Computed values

Task: estimate the DFT-PBE result for the point defect Y_Sc^× in In2ScYN4 (P4/mmm) (32-atom cell, μ_i = μ_i(pure element)) (remark: doubtful: it includes the strain energy of another functional's geometry).
Answer: formation energy E_f 0.42 eV

Task: estimate the DFT-PBEsol result for the point defect V_Re^× in ReTi2B2 (P4/mbm) (30-atom cell, μ_i = μ_i(pure element)).
Answer: formation energy E_f 3.74 eV

Q: What does PET-OMat-S (machine-learned potential) give for the point defect Si_C^× (site 3 of 3) in Ge2SiC3 (Cm) (36-atom cell, μ_i = μ_i(pure element))?
A: The formation energy E_f is 0.80 eV.

Task: estimate the DFT-PBEsol result for the point defect Ag_Na^× in AgNaSe (P4/nmm) (24-atom cell, μ_i = μ_i(pure element)) (remark: doubtful: it includes the strain energy of another functional's geometry).
Answer: formation energy E_f 1.80 eV

Task: estimate the DFT-PBEsol result for the point defect Ti_Zr^× (8-fold site) in TiZr2HfO8 (I-4) (24-atom cell, μ_i = μ_i(pure element)).
Answer: formation energy E_f 2.27 eV

Task: estimate the DFT-PBEsol result for the point defect Mg_i^× in ZnMgO2 (Cmmm) (32-atom cell, μ_i = μ_i(pure element)).
Answer: formation energy E_f 0.65 eV

Q: What does PET-OMAD-S (machine-learned potential) give for the point defect Te_Se^× in MoNbSe2Te2 (P-6m2) (24-atom cell, μ_i = μ_i(pure element)) (remark: doubtful: it includes the strain energy of another functional's geometry)?
A: The formation energy E_f is 0.67 eV.

Q: What does DFT (r2SCAN) give for the point defect Cu_i^× in Cd2AsP3 (C2) (24-atom cell, μ_i = μ_i(pure element)) (remark: doubtful: it includes the strain energy of another functional's geometry)?
A: The formation energy E_f is 1.29 eV.

Q: What does DFT-PBEsol give for the point defect V_Si^× (site 1 of 7) in Si7C (C2/m) (silicon-rich, 32 atoms/cell)?
A: The formation energy E_f is 1.92 eV.

Q: What does DFT-PBE give for the point defect Ba_i^× in Nb2SrBaO6 (Fm-3m) (30-atom cell, μ_i = μ_i(pure element)) (remark: doubtful)?
A: The formation energy E_f is 8.91 eV.

Task: estimate the WC result for the point defect Se_Hg^× in HgCdSe2 (R3m) (28-atom cell, μ_i = μ_i(pure element)) (remark: doubtful: it includes the strain energy of another functional's geometry).
Answer: formation energy E_f 1.81 eV

Q: What does AM05 give for the point defect Cu_i^× in baddeleyite-type HfO2 (oxygen-rich, 24 atoms/cell) (remark: doubtful: it includes the strain energy of another functional's geometry)?
A: The formation energy E_f is 4.62 eV.

Task: estimate the MACE-MPA-0 (machine-learned potential) result for the point defect Ti_Hf^× in TiHfSe4 (P-3m1) (24-atom cell, μ_i = μ_i(pure element)) (remark: doubtful: it includes the strain energy of another functional's geometry).
Answer: formation energy E_f 0.48 eV

Q: What does rSCAN give for the point defect V_Ge^× (site 3 of 3) in Ge3Si5 (R3m) (germanium-rich, 32 atoms/cell) (remark: doubtful: it includes the strain energy of another functional's geometry)?
A: The formation energy E_f is 3.62 eV.

Q: What does DFT-PBE give for the point defect V_P^× (next to 1 Al and 3 Ga) in Al3Ga3P2As4 (P3m1) (36-atom cell, μ_i = μ_i(pure element)) (remark: doubtful: it includes the strain energy of another functional's geometry)?
A: The formation energy E_f is 3.18 eV.

Q: What does DFT (r2SCAN) give for the point defect V_Zr^× (4-fold site) in Ti2ZrO (Cmmm) (32-atom cell, μ_i = μ_i(pure element)) (remark: doubtful: it includes the strain energy of another functional's geometry)?
A: The formation energy E_f is 3.48 eV.

Task: estimate the PET-MAD-S 1.6 (machine-learned potential) result for the point defect V_Y^× (site 2 of 2) in Y3LaP4 (I4/mmm) (32-atom cell, μ_i = μ_i(pure element)).
Answer: formation energy E_f 6.86 eV

Task: estimate the PET-OMat-S (machine-learned potential) result for the point defect V_Ta^× (next to 3 C and 1 N) in Ta2CN (P3m1) (36-atom cell, μ_i = μ_i(pure element)).
Answer: formation energy E_f 3.02 eV

Task: estimate the DFT-PBEsol result for a neutral H interstitial in Al2PAs (P3m1) (48-atom cell, from the pure elements).
Answer: formation energy E_f 1.82 eV

Q: What does MACE-MPA-0 (machine-learned potential) give for the point defect Ga_Nb^× in lacunar spinel Nb4GaSe8 (26-atom cell, μ_i = μ_i(pure element))?
A: The formation energy E_f is 1.30 eV.

Q: What does PBE+D3(BJ) give for the point defect V_Rb^× in Ga2RbCsS4 (C2) (32-atom cell, μ_i = μ_i(pure element)) (remark: doubtful: it includes the strain energy of another functional's geometry)?
A: The formation energy E_f is 3.85 eV.

Q: What does DFT-PBE give for the point defect V_Ge^× in WGeSi (I4mm) (27-atom cell, μ_i = μ_i(pure element)) (remark: doubtful: it includes the strain energy of another functional's geometry)?
A: The formation energy E_f is 1.47 eV.

Q: What does DFT-PBEsol give for the point defect Ga_i^× in AlGaP2 (R3m) (28-atom cell, μ_i = μ_i(pure element))?
A: The formation energy E_f is 3.32 eV.

Q: What does MACE-MPA-0+D3(BJ) (machine-learned potential) give for the point defect V_Se^× (next to 3 Mo) in MoWSe4 (P-6m2) (24-atom cell, μ_i = μ_i(pure element))?
A: The formation energy E_f is 2.92 eV.